Computed values

formula & space group & case & functional & remark & result \\
\hline
(10$\bar{1}$1) Pd$_{4}$Cu$_{3}$Al$_{2}$ surface & P$\bar{3}$m1, No. 164 & 9.9 Å film & BEEF-vdW & doubtful & N(E) within ~0.2 eV of E$_{F}$ 0.415 states/eV per atom \\
CaSc2Zn9 & C2/m & (100) surface, 4.3 Å film & BLYP & - & N(E) within ~0.2 eV of E$_{F}$ 0.979 states/eV per atom \\
Au5Cu & P-62m & (10-10) surface, 8.5 Å film & HSEsol & doubtful & N(E) within ~0.2 eV of E$_{F}$ 0.222 states/eV per atom \\
Ti3TaSn2 & P-3m1 & (10-10) surface, 8.1 Å film & vdW-DF-C09 & - & N(E) within ~0.2 eV of E$_{F}$ 1.165 states/eV per atom \\
(10$\bar{1}$0) V$_{2}$Mo$_{3}$Cr$_{4}$ surface & P$\bar{3}$m1, No. 164 & 10.9 Å film & r2SCAN & - & N(E) within ~0.2 eV of E$_{F}$ 0.682 states/eV per atom \\
(010) TaNb$_{2}$Mo$_{3}$ surface & Amm2, No. 38 & 4.8 Å film & WC & - & N(E) within ~0.2 eV of E$_{F}$ 0.923 states/eV per atom \\
CaMnAsH & P4/nmm & (100) surface, 5.7 Å film & r2SCAN & - & N(E) within ~0.2 eV of E$_{F}$ 0.330 states/eV per atom; DOS spin polarization near E$_{F}$ 44.89 %; largest atomic spin magnetic moment 3.829 μB \\
(110) La$_{2}$O surface & P4/mmm, No. 123 & 12.8 Å film & PBEsol & - & N(E) within ~0.2 eV of E$_{F}$ 0.926 states/eV per atom \\
(110) TiTa$_{2}$ surface & I4/mmm, No. 139 & 9.3 Å film & PBEsol & - & N(E) within ~0.2 eV of E$_{F}$ 1.484 states/eV per atom \\
(311) gamma′-trinickel aluminide surface & - & 5.3 Å film & vdW-DF2 & - & N(E) within ~0.2 eV of E$_{F}$ 1.137 states/eV per atom; DOS spin polarization near E$_{F}$ -26.74 %; largest atomic spin magnetic moment 0.419 μB \\
Sr2IrO3 & Immm & (100) surface, 5.5 Å film & HSE06 & - & N(E) within ~0.2 eV of E$_{F}$ 0.322 states/eV per atom \\
(110) Ba$_{4}$CaAg surface & P4/mmm, No. 123 & 5.8 Å film & r2SCAN & - & N(E) within ~0.2 eV of E$_{F}$ 1.350 states/eV per atom \\
TiCoAgAl & P4mm, No. 99 & - & rVV10 & - & N(E) within ~0.2 eV of E$_{F}$ 0.928 states/eV per atom; average band velocity magnitude at E$_{F}$ 2.379 10⁵ m/s \\
(100) FeCoPt$_{4}$Ni$_{2}$ surface & I4/mmm, No. 139 & 5.7 Å film & r2SCAN & - & N(E) within ~0.2 eV of E$_{F}$ 0.915 states/eV per atom; DOS spin polarization near E$_{F}$ -62.03 %; largest atomic spin magnetic moment 3.491 μB \\
LaYBi & P4/nmm & (100) surface, 4.6 Å film & PBEsol & - & N(E) within ~0.2 eV of E$_{F}$ 1.697 states/eV per atom \\
CoNi$_{2}$Al$_{2}$ & I4/mmm, No. 139 & - & HSE06 & doubtful & N(E) within ~0.2 eV of E$_{F}$ 0.238 states/eV per atom \\